Simulation summary

## the reaction Ru(CH2CHCHCH2)(PhEt)* + O* → Ru(CH2CHCHCH2)* + cyclo[C(CH2CH3)CH(O)CHCHCHCH]* on Ru(10-11), PhEt: ethylbenzene
r²SCAN+rVV10//rev-vdW-DF2 results
remark: the same calculation in rev-vdW-DF2 missed its lab check; a lower path, on which other bonds change too, may exist; further bonds break past the saddle
activation barrier from reactants adsorbed at infinite separation: 4.02 eV

## conversion of adsorbed OCHC(O)O and adsorbed oxygen into adsorbed OC(O)CO and adsorbed OH on Cu(111)
RPBE//rev-vdW-DF2 results
activation barrier from reactants adsorbed at infinite separation: 0.85 eV

## the reaction Ni(Cp)* + O* → Ni* + cyclo[CH(O)CHCHCHCH]* on Ni(111)
RPBE//rev-vdW-DF2 results
remark: the path may rise further; only an estimate, as no saddle converged
activation barrier from reactants adsorbed at infinite separation: 2.29 eV

## reaction Mo(CH2CHCH2)Cp(CO)2* + O* → Mo(CH2CHCH)Cp(CO)2* + OH* on Mo(110)
r²SCAN+rVV10//rev-vdW-DF2 results
remark: the same calculation in rev-vdW-DF2 missed its lab check
activation barrier from reactants adsorbed at infinite separation: 1.84 eV

## reaction Co(EtCp)* + H* → Co* + EtCpH* on Co(0001), EtCpH: 1-ethylcyclopentadiene
RPBE//rev-vdW-DF2 results
remark: only an estimate, as no saddle converged
activation barrier from reactants adsorbed at infinite separation: 2.87 eV

## elementary step MoBr4* + SiH3* → MoBr3* + SiH3Br* on Si-terminated tetragonal MoSi2(112)
rev-vdW-DF2 results
remark: this method missed its lab check; only an estimate, as no saddle converged
activation barrier from reactants adsorbed at infinite separation: 0.38 eV

## conversion of adsorbed CHCHCHCCHO and adsorbed oxygen into adsorbed CCHCHCCHO and adsorbed OH on Ir(111)
r²SCAN+rVV10//rev-vdW-DF2 results
remark: the same calculation in rev-vdW-DF2 missed its lab check
activation barrier from reactants adsorbed at infinite separation: 1.54 eV

## formation of Al(N(CH3)2)2I* and TiI3* from Al(N(CH3)2)2* and TiI4* on the Al termination of Al3Ti(110)
r²SCAN+rVV10//rev-vdW-DF2 results
remark: the same calculation in rev-vdW-DF2 missed its lab check; may include the slab's own magnetism; the saddle is only one stage's, and another may be higher; DFT didn't follow the whole path
activation barrier from reactants adsorbed at infinite separation: 0.24 eV

## surface reaction Al(CH3)3Cl* + NiCl* ⟶ Al(CH3)2Cl* + Ni(CH3)Cl* on the Al/Ni-terminated NiAl(110) slab
optB88-vdW//rev-vdW-DF2 results
remark: the same calculation in rev-vdW-DF2 missed its lab check; the path may rise further; only an estimate, as no saddle converged
activation barrier from reactants adsorbed at infinite separation: 0.38 eV

## reaction TaI5* + AlCl3* → AlCl3I* + TaI4* on the Al-terminated Al3Ta(110) surface
rev-vdW-DF2 results
remark: this method missed its lab check; close to its periodic image, so may depend on the cell's size; further bonds break past the saddle
activation barrier from reactants adsorbed at infinite separation: 0.54 eV

## reaction of adsorbed cyclo[CCH(O)CHCHCHCH2] with adsorbed O to adsorbed cyclo[CCH(O)CHCHCHCH] and OH on Rh(211)
optB88-vdW//rev-vdW-DF2 results
remark: the same calculation in rev-vdW-DF2 missed its lab check
activation barrier from reactants adsorbed at infinite separation: 1.42 eV

## the reaction TiNI3* + H* → TiNI2* + HI* on N/Ti-terminated TiN(100)
RPBE//rev-vdW-DF2 results
activation barrier from reactants adsorbed at infinite separation: 1.52 eV

## reaction Al(C2H5)* + H* → Al* + C2H6* on Al/Ir-terminated IrAl(110)
rev-vdW-DF2 results
remark: this method missed its lab check
activation barrier from reactants adsorbed at infinite separation: 1.85 eV

## reaction Cu(Cp)* + H* → Cu* + CpH* on Al-terminated θ-CuAl2(001)
RPBE//rev-vdW-DF2 results
remark: the saddle is only one stage's, and another may be higher; DFT didn't follow the whole path
activation barrier from reactants adsorbed at infinite separation: 1.08 eV

## the reaction H2* + F* → HF* + H* on Si-terminated IrSi(011) (axes b < a < c)
r²SCAN+rVV10//rev-vdW-DF2 results
remark: the same calculation in rev-vdW-DF2 missed its lab check
activation barrier from reactants adsorbed at infinite separation: 1.44 eV

## conversion of adsorbed CH3CCH2 and adsorbed oxygen into adsorbed CH3CCH and adsorbed OH on W(110)
RPBE//rev-vdW-DF2 results
remark: a lower path, on which other bonds change too, may exist
activation barrier from reactants adsorbed at infinite separation: 1.33 eV